| Compound | Symmetry | Functional | Remark | Result |
|---|---|---|---|---|
| copper(I) nitride (Cu3N) | Pm-3m | optB88-vdW//rev-vdW-DF2 | not checked against measurements | harmonic-phonon reaction free energy for formation from solid Cu and N2 gas (200 °C, 1 bar) 0.319 eV/atom; harmonic-phonon reaction free energy for formation from solid Cu and N2 gas (300 °C, 1 bar) 0.336 eV/atom; harmonic-phonon reaction free energy for formation from solid Cu and N2 gas (400 °C, 1 bar) 0.354 eV/atom |
| Co2Al9 | P21/c | r2SCAN+rVV10//rev-vdW-DF2 | not checked against measurements | Gibbs free energy of formation at 200 °C (harmonic approximation) -0.264 eV/atom; Gibbs free energy of formation at 300 °C (harmonic approximation) -0.261 eV/atom; Gibbs free energy of formation at 400 °C (harmonic approximation) -0.257 eV/atom |
| rhodium(III) oxide (Rh2O3) | Pbcn | optB88-vdW//rev-vdW-DF2 | not checked against measurements | harmonic-phonon reaction free energy for formation from solid Rh and O2 gas (200 °C, 1 bar) -0.603 eV/atom; harmonic-phonon reaction free energy for formation from solid Rh and O2 gas (300 °C, 1 bar) -0.544 eV/atom; harmonic-phonon reaction free energy for formation from solid Rh and O2 gas (400 °C, 1 bar) -0.484 eV/atom |